| Compound | Space group | Method | Result |
|---|---|---|---|
| tetragonal Ge1 La2 O8 W1 | I-4, tetragonal | r²SCAN | average partial charge on lanthanum by Bader partitioning 2.26 e; average partial charge on germanium by Bader partitioning 2.43 e; average partial charge on tungsten by Bader partitioning 3.03 e; average partial charge on oxygen by Bader partitioning -1.25 e |
| tetragonal Ag1 Pt12 Sb3 | P4/mmm, tetragonal | r²SCAN | average partial charge on platinum by Bader partitioning -0.30 e; average partial charge on silver by Bader partitioning 0.29 e; average partial charge on antimony by Bader partitioning 1.08 e |
| AmSe2At2 | P-1 | r²SCAN+rVV10 | average partial charge on americium by Bader partitioning 1.56 e; average partial charge on selenium by Bader partitioning -0.34 e; average partial charge on astatine by Bader partitioning -0.44 e |
| orthorhombic Al9 Hf2 Ir3 | Cmcm, orthorhombic | r²SCAN | average partial charge on hafnium by Bader partitioning 1.39 e; average partial charge on iridium by Bader partitioning -5.39 e; average partial charge on aluminum by Bader partitioning 1.49 e |
| orthorhombic K2 N3 | Fdd2, orthorhombic | r²SCAN+rVV10 | average partial charge on potassium by Bader partitioning 0.48 e; average partial charge on nitrogen by Bader partitioning -0.32 e |
| orthorhombic Ba3 In1 Zn1 | Cmcm, orthorhombic | r²SCAN+rVV10 | average partial charge on barium by Bader partitioning 0.90 e; average partial charge on zinc by Bader partitioning -1.11 e; average partial charge on indium by Bader partitioning -1.60 e |
| monoclinic Cs2 Pb2 Te3 | C2/c, monoclinic | r²SCAN+rVV10 | average partial charge on cesium by Bader partitioning 0.76 e; average partial charge on lead by Bader partitioning 0.66 e; average partial charge on tellurium by Bader partitioning -0.94 e |
| monoclinic La1 Pu2 Te6 Tl3 | C2/m, monoclinic | r²SCAN+rVV10 | average partial charge on thallium by Bader partitioning 0.49 e; average partial charge on lanthanum by Bader partitioning 1.72 e; average partial charge on plutonium by Bader partitioning 1.59 e; average partial charge on tellurium by Bader partitioning -1.06 e |
| rhombohedral In1 La1 Pt2 | R-3m, rhombohedral | r²SCAN | average partial charge on lanthanum by Bader partitioning 1.66 e; average partial charge on platinum by Bader partitioning -1.15 e; average partial charge on indium by Bader partitioning 0.64 e |
| tetragonal Cu1 La2 Pd4 Si3 | P-4m2, tetragonal | r²SCAN | average partial charge on lanthanum by Bader partitioning 1.62 e; average partial charge on palladium by Bader partitioning -0.91 e; average partial charge on copper by Bader partitioning -0.02 e; average partial charge on silicon by Bader partitioning 0.14 e |
| hexagonal Sc1 Y3 | P6$_{3}$/mmc, hexagonal | r²SCAN | average partial charge on yttrium by Bader partitioning 0.33 e; average partial charge on scandium by Bader partitioning -0.81 e |
| Mn3Pt12Ag | P4/mmm | r²SCAN | average partial charge on manganese by Bader partitioning 1.13 e; average partial charge on platinum by Bader partitioning -0.31 e; average partial charge on silver by Bader partitioning 0.33 e |
| Sr2CaIr | Pnma | r²SCAN | average partial charge on strontium by Bader partitioning 1.08 e; average partial charge on calcium by Bader partitioning 0.86 e; average partial charge on iridium by Bader partitioning -3.03 e |
| monoclinic Al9 Ca2 Pt3 | C2/c, monoclinic | r²SCAN | average partial charge on calcium by Bader partitioning 1.27 e; average partial charge on platinum by Bader partitioning -4.60 e; average partial charge on aluminum by Bader partitioning 1.25 e |
| Ta6W5Ir | Immm | r²SCAN | average partial charge on tantalum by Bader partitioning 0.86 e; average partial charge on tungsten by Bader partitioning -0.67 e; average partial charge on iridium by Bader partitioning -1.83 e |
| Li4Be3(PO4)3Cl | P-43n | r²SCAN | average partial charge on lithium by Bader partitioning 0.91 e; average partial charge on beryllium by Bader partitioning 1.77 e; average partial charge on phosphorus by Bader partitioning 3.90 e; average partial charge on oxygen by Bader partitioning -1.65 e; average partial charge on chlorine by Bader partitioning -0.89 e |
| C6H12O2N2 | P-1 | r²SCAN+rVV10 | average partial charge on carbon by Bader partitioning 0.52 e; average partial charge on hydrogen by Bader partitioning 0.18 e; average partial charge on oxygen by Bader partitioning -1.27 e; average partial charge on nitrogen by Bader partitioning -1.36 e |
| cubic Br6 In1 Mn1 Rb2 | Fm-3m, cubic | r²SCAN+U+rVV10 | average partial charge on rubidium by Bader partitioning 0.89 e; average partial charge on manganese by Bader partitioning 1.32 e; average partial charge on indium by Bader partitioning 1.14 e; average partial charge on bromine by Bader partitioning -0.71 e |
| WMo3Te2Se6 | P-6m2 | r²SCAN+rVV10 | average partial charge on tungsten by Bader partitioning 1.19 e; average partial charge on molybdenum by Bader partitioning 0.92 e; average partial charge on tellurium by Bader partitioning -0.29 e; average partial charge on selenium by Bader partitioning -0.56 e |
| trigonal ordered MgSe$_{0.5}$S$_{0.5}$ | P3m1, trigonal | r²SCAN | average partial charge on magnesium by Bader partitioning 1.67 e; average partial charge on selenium by Bader partitioning -1.65 e; average partial charge on sulfur by Bader partitioning -1.69 e |
| rhombohedral Co2 Cr1 Ni1 | R-3m, rhombohedral | r²SCAN | average partial charge on chromium by Bader partitioning 0.78 e; average partial charge on cobalt by Bader partitioning -0.22 e; average partial charge on nickel by Bader partitioning -0.35 e |
| LaYMn4Ge4 | P4/mmm | r²SCAN | average partial charge on lanthanum by Bader partitioning 1.49 e; average partial charge on yttrium by Bader partitioning 1.71 e; average partial charge on manganese by Bader partitioning 0.41 e; average partial charge on germanium by Bader partitioning -1.21 e |
| cubic Ga2 Li1 Rh1 | Fm-3m, cubic | r²SCAN | average partial charge on lithium by Bader partitioning 0.85 e; average partial charge on rhodium by Bader partitioning -1.21 e; average partial charge on gallium by Bader partitioning 0.18 e |
| monoclinic Hf5 N6 Y1 | C2/m, monoclinic | r²SCAN | average partial charge on yttrium by Bader partitioning 1.76 e; average partial charge on hafnium by Bader partitioning 2.06 e; average partial charge on nitrogen by Bader partitioning -2.01 e |
| monoclinic Np1 S4 Sc1 Tl2 | P2/m, monoclinic | r²SCAN+rVV10 | average partial charge on thallium by Bader partitioning 0.60 e; average partial charge on scandium by Bader partitioning 1.86 e; average partial charge on neptunium by Bader partitioning 1.86 e; average partial charge on sulfur by Bader partitioning -1.23 e |
| orthorhombic Er2 O4 Se1 Si1 | Pbcm, orthorhombic | r²SCAN | average partial charge on erbium by Bader partitioning 2.18 e; average partial charge on silicon by Bader partitioning 3.30 e; average partial charge on oxygen by Bader partitioning -1.60 e; average partial charge on selenium by Bader partitioning -1.27 e |
| tetragonal Cr4 V3 W1 | P4/mmm, tetragonal | r²SCAN | average partial charge on vanadium by Bader partitioning 0.49 e; average partial charge on tungsten by Bader partitioning -0.41 e; average partial charge on chromium by Bader partitioning -0.27 e |
| monoclinic Ba1 Br4 Li1 Tl1 | P2$_{1}$/m, monoclinic | r²SCAN+rVV10 | average partial charge on lithium by Bader partitioning 0.88 e; average partial charge on thallium by Bader partitioning 0.72 e; average partial charge on barium by Bader partitioning 1.56 e; average partial charge on bromine by Bader partitioning -0.79 e |
| Hf2Al6Si | C2/m | r²SCAN | average partial charge on hafnium by Bader partitioning 0.94 e; average partial charge on aluminum by Bader partitioning -0.08 e; average partial charge on silicon by Bader partitioning -1.40 e |
| orthorhombic Ba4 F4 Fe1 Ga2 S6 | Pnma, orthorhombic | r²SCAN | average partial charge on barium by Bader partitioning 1.62 e; average partial charge on iron by Bader partitioning 1.15 e; average partial charge on gallium by Bader partitioning 1.31 e; average partial charge on sulfur by Bader partitioning -1.14 e; average partial charge on fluorine by Bader partitioning -0.86 e |
| cubic Bi1 Pd6 Sr12 | Im-3, cubic | r²SCAN | average partial charge on strontium by Bader partitioning 1.15 e; average partial charge on palladium by Bader partitioning -1.77 e; average partial charge on bismuth by Bader partitioning -2.26 e |
| CsHg2AuBr8 | P-1 | r²SCAN+rVV10 | average partial charge on cesium by Bader partitioning 0.87 e; average partial charge on mercury by Bader partitioning 0.69 e; average partial charge on gold by Bader partitioning 0.55 e; average partial charge on bromine by Bader partitioning -0.35 e |